Task: estimate the DFT (r2SCAN) result for wurtzite-stannite Cu2CdGeS4 (space group Pmn21).
Answer: temperature coefficient of the band gap at 300 K -0.28 meV/K, zero-point motion correction to the bandgap -85 meV, ΔEg at 300 K relative to the static-lattice gap -130 meV, temperature-induced bandgap shift from 0 K to 300 K -45 meV and average high-frequency dielectric constant ε∞ 7.80

Task: estimate the DFT (r2SCAN) result for clinopyroxene ZnSiO3 (space group C2/c).
Answer: lattice dilation term of the bandgap temperature coefficient at 300 K -0.08 meV/K, band gap shift due to zero-point lattice expansion -18 meV and ΔEg(300 K) from thermal expansion (incl. zero-point) -36 meV

Task: estimate the DFT (r2SCAN) result for Mg3N2 (space group Ia-3).
Answer: temperature coefficient of the band gap at 300 K -0.49 meV/K, zero-point motion correction to the bandgap -335 meV, ΔEg at 300 K relative to the static-lattice gap -405 meV, temperature-induced bandgap shift from 0 K to 300 K -70 meV and average high-frequency dielectric constant ε∞ 4.90

Q: What does DFT (r2SCAN) give for calcite-type AlBO3 (space group R-3c)?
A: The (∂Eg/∂T)_V at 300 K is -0.43 meV/K, the fixed-lattice el-ph contribution to ΔEg(ZPR) is -754 meV and the electron-phonon renormalization of the band gap at 300 K (fixed lattice) is -802 meV.

Q: What does DFT (r2SCAN) give for beta-lutetium pyrosilicate?
A: The temperature coefficient of the band gap at 300 K is -1.07 meV/K, the zero-point motion correction to the bandgap is -643 meV, the ΔEg at 300 K relative to the static-lattice gap is -819 meV, the temperature-induced bandgap shift from 0 K to 300 K is -176 meV and the average high-frequency dielectric constant ε∞ is 3.10.

Q: What does DFT (r2SCAN) give for diamond (carbon)?
A: The (∂Eg/∂T)_V at 300 K is -0.08 meV/K, the fixed-lattice el-ph contribution to ΔEg(ZPR) is -335 meV and the electron-phonon renormalization of the band gap at 300 K (fixed lattice) is -342 meV.

Task: estimate the DFT (r2SCAN) result for delafossite copper indium oxide (space group R-3m).
Answer: (∂Eg/∂T)_V at 300 K -0.38 meV/K, fixed-lattice el-ph contribution to ΔEg(ZPR) -199 meV and electron-phonon renormalization of the band gap at 300 K (fixed lattice) -273 meV

Task: estimate the DFT (r2SCAN) result for Zr2N2S (space group P63/mmc).
Answer: (∂Eg/∂T)_V at 300 K -0.04 meV/K, fixed-lattice el-ph contribution to ΔEg(ZPR) -101 meV and electron-phonon renormalization of the band gap at 300 K (fixed lattice) -102 meV

Q: What does DFT (r2SCAN) give for monoclinic Ba4Te2SeS (space group P2/m)?
A: The temperature coefficient of the band gap at 300 K is -0.41 meV/K, the zero-point motion correction to the bandgap is -97 meV, the ΔEg at 300 K relative to the static-lattice gap is -180 meV, the temperature-induced bandgap shift from 0 K to 300 K is -83 meV and the average high-frequency dielectric constant ε∞ is 5.10.

Q: What does DFT (r2SCAN) give for Al4CO4 (space group Cmc21)?
A: The temperature coefficient of the band gap at 300 K is -0.70 meV/K, the zero-point motion correction to the bandgap is -708 meV, the ΔEg at 300 K relative to the static-lattice gap is -817 meV, the temperature-induced bandgap shift from 0 K to 300 K is -109 meV and the average high-frequency dielectric constant ε∞ is 3.10.

Q: What does DFT (r2SCAN) give for monoclinic Cu2SiS3?
A: The lattice dilation term of the bandgap temperature coefficient at 300 K is -0.17 meV/K, the band gap shift due to zero-point lattice expansion is -42 meV and the ΔEg(300 K) from thermal expansion (incl. zero-point) is -71 meV.

Task: estimate the DFT (r2SCAN) result for cubic barium stannate (space group Pm-3m).
Answer: (∂Eg/∂T)_V at 300 K -0.17 meV/K, fixed-lattice el-ph contribution to ΔEg(ZPR) -255 meV and electron-phonon renormalization of the band gap at 300 K (fixed lattice) -270 meV